First-principles data

crystal & symmetry & case & method & remark & lattice thermal conductivity κ$_{L}$ at 200 K [W m-1 K-1] & lattice thermal conductivity κ$_{L}$ at 400 K [W m-1 K-1] & lattice thermal conductivity κ$_{L}$ at 600 K [W m-1 K-1] \\
\hline
c-indium sesquioxide & - & Au-for-In substitution, S6-symmetric In site, neutral, 1e20 defects/cm³ & r2SCAN + T-matrix and Boltzmann transport & this method missed its lab check & 18.8 & 8.79 & 5.98 \\
4H-SiC & P63mc & Ag on Si's site, 4H polytype, hexagonal (h) Si site, charge -1, 2 unpaired electrons, no free-carrier scattering, 1e20 defects/cm³, averaged over directions & r2SCAN + T-matrix and Boltzmann transport & this method missed its lab check on dopants that give free carriers; the defect's scattering is probably a little low; leaves out scattering by the defect's spin or reorientation; may not be converged in the phonon mesh; rough, as its electronic state depends on the k-points; the force constants are rough; sensitive to a small gap between the defect's levels & 156 & 88.4 & 66.4 \\